Calculated properties

Crystal & Case & Method & Remark & Result \\
\hline
gas-phase reaction AlEtCl2 → AlCl2 + Et & - & CCSD(T)//PBE0-D3(BJ) & not checked against measurements & bond dissociation enthalpy, ΔH_298 327.1 kJ/mol \\
gas-phase reaction HfCl3(NMe2) → HfCl3 + NMe2 & - & r²SCAN-D4//PBE0-D3(BJ) & not checked against measurements & bond dissociation enthalpy, ΔH_298 381.7 kJ/mol \\
the gas-phase reaction RuI → Ru + I & - & PBE0-D3(BJ) & not checked against measurements; spin-orbit coupling is treated only roughly & bond dissociation enthalpy, ΔH_298 251.9 kJ/mol; reaction entropy change at 298 K, 1 bar 98 J/(mol K) \\
the gas-phase reaction SnCl3(OiPr) → SnCl3 + OiPr & - & r²SCAN-D4//PBE0-D3(BJ) & not checked against measurements & bond dissociation enthalpy, ΔH_298 285.2 kJ/mol \\
the gas-phase reaction Zr(MeCp)(OH)3 → Zr(MeCp)(OH)2 + OH & - & r²SCAN-D4//PBE0-D3(BJ) & not checked against measurements & bond dissociation enthalpy, ΔH_298 483.7 kJ/mol \\
gas-phase reaction SiF3(OMe) → SiF2(OMe) + F & - & r²SCAN-D4//PBE0-D3(BJ) & - & bond dissociation enthalpy, ΔH_298 665.0 kJ/mol \\
gas-phase reaction RhI3 → RhI2 + I & - & ωB97M(2)//PBE0-D3(BJ) & not checked against measurements; a ground state's spin is unsure & bond dissociation enthalpy, ΔH_298 195.8 kJ/mol \\
gas-phase reaction Sn(nPr)Cl3 → SnCl3 + nPr & - & r²SCAN-D4//PBE0-D3(BJ) & - & bond dissociation enthalpy, ΔH_298 246.2 kJ/mol \\
gas-phase reaction GaMe2F → GaMeF + Me & - & ωB97M(2)//PBE0-D3(BJ) & not checked against measurements & bond dissociation enthalpy, ΔH_298 318.9 kJ/mol \\
the gas-phase reaction BCl2(acac) → BCl2 + acac & acac: acetylacetonato & ωB97M(2)//PBE0-D3(BJ) & not checked against measurements & bond dissociation enthalpy, ΔH_298 566.2 kJ/mol \\
gas-phase reaction HfH2 → HfH + H & - & ωB97M-V//PBE0-D3(BJ) & not checked against measurements; spin-contaminated; spin-orbit coupling is treated only roughly & bond dissociation enthalpy, ΔH_298 294.0 kJ/mol; reaction Gibbs energy, Δ$_{r}$G, at T = 298 K and p = 1 bar 265 kJ/mol; reaction Gibbs energy, Δ$_{r}$G, at T = 500 K and p = 1 bar 244 kJ/mol; reaction Gibbs energy, Δ$_{r}$G, at T = 700 K and p = 1 bar 223 kJ/mol \\
gas-phase reaction ZnMe2(OMe2) → ZnMe2 + Me2O & - & CCSD(T)//PBE0-D3(BJ) & not checked against measurements & bond dissociation enthalpy, ΔH_298 29.8 kJ/mol \\